Simulation summary

Within r2SCAN, Zr3Cu4Si4 (space group Immm) is found to have a flat-surface solar absorptance of 49 %, a plasmonic figure of merit −ε′/ε″ at 300 nm of 0.01, a power reflection coefficient at 300 nm of 45 %, a light transmittance τv of a layer of thickness 10 nm under daylight illumination of 19 % and a difference in %R between polarizations (λ = 300 nm) of 9 points.
PdCuZn₂ (space group Fm-3m) was studied in r2SCAN, where its flat-surface solar absorptance equals 16 %, its plasmonic figure of merit −ε′/ε″ at 633 nm equals 8.90, its power reflection coefficient at 633 nm equals 95 % and its light transmittance τv of a layer of thickness 10 nm under daylight illumination equals 63 %.
Sr₃In (space group Fm-3m) was studied in r2SCAN, where its flat-surface solar absorptance equals 42 %, its plasmonic figure of merit −ε′/ε″ at 633 nm equals 0.47, its power reflection coefficient at 633 nm equals 59 %, its light transmittance τv of a layer of thickness 10 nm under daylight illumination equals 35 %, its difference in %R between polarizations (λ = 633 nm) equals 0 points and its median-to-maximum ratio of the plasma frequencies along the three principal axes equals 1.
YGaAl (space group P-6m2) was studied in r2SCAN, where its flat-surface solar absorptance equals 50 %, its plasmonic figure of merit −ε′/ε″ at 633 nm equals 0.00, its power reflection coefficient at 633 nm equals 42 % and its light transmittance τv of a layer of thickness 10 nm under daylight illumination equals 27 %.